Calculated properties

crystal  functional  remark  reaction energy E_rxn, non-interacting separate adsorbates [eV]
Ru–ring bond cleavage in adsorbed Ru(cyclo[CH2CHCHCHCHCH]) on Ru(0001), giving Ru* and cyclo[CH2CHCHCHCHCH]*  RPBE//rev-vdW-DF2  this method puts whole depositions too far uphill  -0.35